Computed values

formula  space group  system  functional  remark  result
GaN(101̄0) (bare)  -  band of the Ga-N stretch of N bonded to three Ga and Hf (one mode per cell) at the reacting site after the step Hf(NMe2)4 → Hf(NMe2)3* + NMe2*, simulation cell of 1.0 nm²  PBEsol  not checked against measurements; the product may have lower forms; rough, from few k-points  IR intensity per cell summed over both in-plane directions 13 km/mol
bare (0001)-oriented Ru  -  band of the symmetric Ru-Si stretch of SiH bonded to three Ru (one mode per cell) at the reacting site before the step SiH2* → SiH* + H* (earlier: SiH4 dissociates at its bond to H, then the fragment gives H to the face), simulation cell of 1.0 nm²  rev-vdW-DF2  one H had left the Si atom beforehand, which the equation doesn't show  mean length of the bonds involved in the stretch 2.364 Å
3-atom W cluster on CH₃-terminated Si(111), with one CH₃ per top-layer Si atom  -  lowest-energy structure found, unreacted with the surface  rev-vdW-DF2  the same calculation in r2SCAN+rVV10 missed its lab check; may include a change of the surface itself; the intact adatom is only metastable; rests on an intact structure that is metastable against reacting with the surface; the flat form isn't level  island binding energy per atom with respect to well-separated adatoms (> 0 if bound) 3.50 eV; single-atom removal energy, referenced to an isolated adatom on the surface 5.34 eV
zinc-blende gallium arsenide  -  Mn_Ga, charge 0, spin 2, about C3v symmetry, nucleus: Mn with 4 As at 2.50 to 2.52 Å, part of the defect and with the most spin  HSE06  transition-metal guests' couplings missed their lab check; the orbital term is left out, and may be large  ⁵⁵Mn Fermi contact parameter -75.8 MHz; ⁵⁵Mn dipolar HFC constant (A∥ − A_iso)/2 -4.28 MHz
amorphous In-Ga oxide (In:Ga = 2:1)  -  In atom (neighbours O at 2.04, 2.05, 2.10, 2.16 and 2.35 Å; nearest metal In at 3.07 Å; 2.32 Å from the defect) at interstitial H (charge +1; as a hydroxyl; nearest metals In at 2.3 Å, Ga at 2.4 Å, Ga at 2.7 Å, In at 3.0 Å and In at 3.2 Å)  LAK ΔSCF on r²SCAN geometries  not checked against measurements; a learned potential made the glass; without the cell's charged background, about 0.2 eV higher per unit of positive charge  In 3d core-level shift (CLS) from the mean In binding energy in the pristine film -0.03 eV
rutile TiO₂, clean (110) surface  -  ordered monolayer of the carboxylic acid C12H24O3 (R-COOH → RCOO* + H*, R = 11-hydroxyundecyl, H* on a surface anion), molecular coverage 2.61 nm⁻², 1 per periodic cell  rev-vdW-DF2  not checked against measurements; sensitive to the slab's thickness  per-molecule reaction energy ΔE_r (from the uncoated surface and gaseous reactant, ΔE_r < 0 favorable) -2.57 eV; monolayer formation energy per unit area from the uncoated surface and the gas (negative if favourable) -6.7 eV/nm²
interstitially incorporated Zr in amorphous Si₃N₄  -  cell average, taking the minimum-energy configuration from each cell  HSE06 on r²SCAN geometries  not checked against measurements; a learned potential made the glass; the guest binds to a flaw of the glass in some cells  (2+/4+) level relative to the valence band maximum 1.12 eV; (0/2+) level relative to the valence band maximum 1.89 eV
the first intermediate in the aqueous cleavage of the Ti-N bond of Ti(OH)3-NHTi(OH)3 (a cluster model of the oxidised surface of a nitride of Ti) by HF2⁻  -  3 further explicit waters, etchant at 1 mol/L, a path on which the metal first binds the new group; at this point: with the bond whole and a new group other than water on the metal  B3LYP-D4/C-PCM  -  angle between the newly bound group and the leaving group at the reaction center 144 deg
Sb_Mo in MoSi₂(101̄1) (hexagonal, Si termination, site depth 1.2 Å)  -  antimony relaxes away from the ideal site  RPBE on rescaled rev-vdW-DF2 geometries  the same calculation in rev-vdW-DF2 missed its lab check on pure metals; metastable, as the impurity lies lower away from the site  energy change on replacing one molybdenum atom with antimony drawn from gaseous SbH₃ less 3/2 H₂, the removed atom going to solid molybdenum 0.62 eV; E_seg (vs. equivalent site 4.6 Å deep, negative when this site is preferred) -4.17 eV
amorphous In-Ga-Zn oxide (In:Ga:Zn = 3:2:1)  -  O atom (bonded to 2 In, 1 Ga and 1 Zn at 1.98 to 2.16 Å), defect-free, quenched sample 6  r2SCAN  such values missed their lab check; a learned potential made the glass; the sign means little, as η is near 1  ¹⁷O quadrupole coupling constant (C_Q) 1.71 MHz; quadrupolar asymmetry 0.93
ordered ZnSe₀.₂₅S₀.₇₅  #215  Moᵢ, ordered alloy, under the most favorable growth conditions for the defect, Δμ_Mo = 0 eV relative to the elemental phase  r²SCAN with HSE06 band edges  a lower state may be missing; an unsure finite-size correction; not checked against measurements  defect formation energy of the +4 charge state for E_F at the valence band edge 1.16 eV; defect formation energy of the +3 charge state for E_F at the valence band edge 0.22 eV
indium zinc oxide (amorphous, 1 In per 1 Zn)  -  O atom (bonded to 2 In and 2 Zn; 3.47 Å from the defect) at interstitial H (charge -1; as a hydroxyl; nearest metals Zn at 2.5 Å, Zn at 2.6 Å, Zn at 2.7 Å, In at 2.9 Å and Zn at 3.2 Å)  HSE06 on r²SCAN geometries  such values missed their lab check; a learned potential made the glass; it may ionize in a larger cell; metals trap two of the electrons, and in HSE06 such forms are almost never as stable as charge +1  ¹⁷O quadrupole coupling constant (C_Q) -1.82 MHz
m-WO₃(001), clean surface  -  etch step CHF3(g) → CHF2 (on 1 O) + F (on 1 W) (CHF3 breaking its C-F bond), cell area 1.08 nm²  RPBE//r²SCAN+rVV10  not checked against measurements; a lower path may exist  activation energy from the adsorbed state 1.93 eV; saddle-point energy relative to the separated reactants 2.15 eV; reverse barrier 1.62 eV; overall activation energy, taken as the largest climb from any state to a later one 2.15 eV
wurtzite aluminum nitride  #186  Si_Al–Ti_Al complex, charge +1, spin 1/2, about C1 symmetry, nucleus: Si with 4 N at 1.75 to 1.78 Å, part of the defect, 3.19 Å from the atom with the most spin  PBEsol on HSE06 geometries  the isotropic part lacks core polarization  isotropic HFCC of ²⁹Si -33.2 MHz; axial spin-dipolar term b of the ²⁹Si A-tensor (A∥ = a_iso + 2b) -1.52 MHz
ferroelectric orthorhombic hafnia  -  C_O–N_O complex, charge 0, at a 4-fold site of O, C1 symmetry, atom: the defect's N, with 1 C and 4 Hf as neighbours  r2SCAN  -  Einstein frequency along the stiffest axis (all other atoms fixed) 702 1/cm; second-highest vibrational wavenumber from the single-atom partial Hessian (all other atoms frozen) 654 1/cm; lowest principal Einstein frequency of the atom with the rest of the lattice held fixed 372 1/cm
gallium zinc oxide (amorphous, 1 Ga per 5 Zn)  -  Zn atom (bonded to 3 O; to 5 O without the defect; 3.60 Å from the defect) at an O vacancy holding one H (charge +1; as H on metal; the missing O was bonded to 2 Ga and 1 Zn; nearest metals Ga at 1.7 Å, Zn at 2.0 Å, Ga at 2.9 Å, Zn at 3.1 Å and Ga at 3.4 Å)  LAK on r²SCAN geometries  such values missed their lab check; a learned potential made the glass; the sign means little, as η is near 1  ⁶⁷Zn quadrupole coupling C_Q (eQV_zz/h) -45.8 MHz